crystal	space group	system	functional	remark	result
CoAuTl2Al2	R-3m	(11-20) surface, 6.3 Å film	PBE	-	surface energy 0.8 J/m2
Nb2CO	R-3m	-	r2SCAN	-	electronic density of states near the Fermi level (within about 0.4 eV) 0.305 states/eV per atom
Zn3TeO6	R3	Fe substituting for Zn (site 1 of 3), 16.7% Fe	HSE06	doubtful: the moment doesn't fit the electron count, so bands are partly filled on this k-mesh	theoretical widest band gap in the vicinity of the Fermi level 2.172 eV; theoretical highest occupied to lowest unoccupied eigenvalue gap 0.000 eV; total spin moment m_s of the cell 4.209 Bohr magnetons; largest on-site spin moment 3.823 Bohr magnetons
TiWGe	P-62m	(10-10) facet, 12.1 Å thick layer	r2SCAN	doubtful: it includes the strain energy of another functional's geometry	surface energy 2.3 J/m2